DFT (r2SCAN) predicts that ordered Hf0.5Zr0.5B2 (#191) has a reflectance at 450 nm of 51 %, a reflectance at 550 nm of 52 %, a reflectance at 633 nm of 53 % and a reflectance at 650 nm of 54 %.